Simulation summary

Within rVV10, a neutral Se interstitial (Se_i) in WVS3Se in P3m1, trigonal (36-site supercell) is found to have a DOS near EF (about ±0.4 eV) of 0.348 states/eV per atom, a spin polarisation near the Fermi level of -19.51 %, a total spin magnetic moment of the cell of 4.806 μ_B and a largest single-site spin moment (m_max) of 0.684 μ_B.
A neutral Ga vacancy (VGa) in MgPd2Ga in P4/mmm, tetragonal (32-site supercell) was studied in BEEF-vdW, where its DOS near EF (about ±0.4 eV) equals 0.386 states/eV per atom.
Cu on the Mn site (CuMn) in MnRh2Ga in Fm-3m, cubic (1 in every 8 substituted) was studied in r2SCAN, where its DOS near EF (about ±0.4 eV) equals 0.556 states/eV per atom, its spin polarisation near the Fermi level equals 49.46 %, its total spin magnetic moment of the cell equals 31.82 μ_B and its largest single-site spin moment (m_max) equals 3.877 μ_B.
A neutral Zn vacancy (VZn) in SnZnGe2O6 in R3, rhombohedral (40-site supercell) was studied in MS-B86bl, where its DOS near EF (about ±0.4 eV) equals 0.101 states/eV per atom.
Within TM, L12 VRh3 is found to have a DOS near EF (about ±0.4 eV) of 0.720 states/eV per atom.
Within r2SCAN, a neutral Ti-on-Ta antisite (TiTa) in K3TiTa2O9 in P-3m1, trigonal (30-site supercell) is found to have a DOS near EF (about ±0.4 eV) of 0.442 states/eV per atom.
Al on the Ni site (AlNi) in Ni2PTe2 in P63/mmc, hexagonal (1 in every 12 substituted) was studied in r2SCAN+D3(BJ), where its DOS near EF (about ±0.4 eV) equals 0.472 states/eV per atom.
Sc4Ga2CN in P-3m1, trigonal was studied in r2SCAN, where its DOS near EF (about ±0.4 eV) equals 0.415 states/eV per atom.
Ga on the Pt site (GaPt) (site 2 of 2) in Fe6Pt2PdNi in P4mm, tetragonal (25% Ga-doped) was studied in r2SCAN, where its DOS near EF (about ±0.4 eV) equals 0.679 states/eV per atom, its spin polarisation near the Fermi level equals -59.70 %, its total spin magnetic moment of the cell equals 38.47 μ_B and its largest single-site spin moment (m_max) equals 3.178 μ_B.
A neutral Au-on-Mg antisite (AuMg) in Mg2Au3Ag4 in C2/m, monoclinic (36-site supercell) was studied in PBEsol, where its DOS near EF (about ±0.4 eV) equals 0.273 states/eV per atom.
Within HISS, Zn on the Sn site (ZnSn) (site 1 of 3) in Ba2Pt3AgSn4 in P-4m2, tetragonal (1 in every 16 substituted) is found to have a DOS near EF (about ±0.4 eV) of 0.408 states/eV per atom.
A neutral Ni-on-Co antisite (NiCo) (next to 7 Co and 5 Ni) in Co4Ni3 in P63/m, hexagonal (28-site supercell) was studied in r2SCAN, where its DOS near EF (about ±0.4 eV) equals 0.904 states/eV per atom, its spin polarisation near the Fermi level equals -69.00 %, its total spin magnetic moment of the cell equals 36.77 μ_B and its largest single-site spin moment (m_max) equals 1.953 μ_B.
Within optPBE-vdW, Hf11WO3 in P1, triclinic (widely separated impurity pair) is found to have a DOS near EF (about ±0.4 eV) of 0.655 states/eV per atom.
A neutral Al-on-Ge antisite (AlGe) in Y3CuAl3Ge2 in P31m, trigonal (27-site supercell) was studied in LDA, where its DOS near EF (about ±0.4 eV) equals 0.424 states/eV per atom.
Within r2SCAN+rVV10, Cu on the Zn site (CuZn) in Ca3Ni7Zn2 in C2/m, monoclinic (1 in every 6 substituted) is found to have a DOS near EF (about ±0.4 eV) of 0.728 states/eV per atom.
AlFe26 in Fm-3m, cubic was studied in HSE12s, where its DOS near EF (about ±0.4 eV) equals 0.476 states/eV per atom, its spin polarisation near the Fermi level equals -70.34 % and its largest single-site spin moment (m_max) equals 3.311 μ_B.
A neutral Hf vacancy (VHf) in HfZrGe2As2 in P4mm, tetragonal (24-site supercell) was studied in HSE06, where its DOS near EF (about ±0.4 eV) equals 0.383 states/eV per atom.
A neutral Ca-on-Zn antisite (CaZn) (5-fold site) in Ca2Au4Zn3Sn in P-4m2, tetragonal (30-site supercell) was studied in PBEsol, where its DOS near EF (about ±0.4 eV) equals 0.397 states/eV per atom.
Within PBEsol, Zr on the Ti site (ZrTi) (next to 2 Al, 12 Co and 2 Ti) in Ti2TaCo8Al in Pmm2, orthorhombic (1 in every 4 substituted) is found to have a DOS near EF (about ±0.4 eV) of 1.359 states/eV per atom and a largest single-site spin moment (m_max) of 0.371 μ_B.
CuMnNiGeO6 in R3, rhombohedral was studied in AM05 (remark: not the ground state), where its DOS near EF (about ±0.4 eV) equals 0.484 states/eV per atom, its spin polarisation near the Fermi level equals 33.96 % and its largest single-site spin moment (m_max) equals 2.569 μ_B.
Within HSE06, BaMnAlIn2 in P4/mmm is found to have a DOS near EF (about ±0.4 eV) of 0.345 states/eV per atom, an isotropic shear modulus μ (Hill approximation) of 40.98 GPa, a Hill-averaged Young's modulus of 102.2 GPa, a VRH Poisson's ratio of 0.246, a longitudinal sound speed in the polycrystalline material of 4.465 km/s and a transverse sound velocity vt of the polycrystalline aggregate of 2.590 km/s.
Pd3Pt9Al4 in Amm2 was studied in PBEsol, where its DOS near EF (about ±0.4 eV) equals 0.572 states/eV per atom and its excess enthalpy over a mechanical mixture of P4/mbm Pt3Al and P4/mbm Pd3Al equals -6.241 meV per atom.
Within PBEsol, Co substituting for Ir in fcc Ir in Fm-3m (6.25% Co) (remark: doubtful: the k-mesh, or the interpolation on it, may be too coarse) is found to have a DOS near EF (about ±0.4 eV) of 0.975 states/eV per atom.
Within HISS, a neutral Ga vacancy (VGa) in Ca2Cu3Ga in P63/mmc, hexagonal (36-site supercell) is found to have a DOS near EF (about ±0.4 eV) of 0.348 states/eV per atom.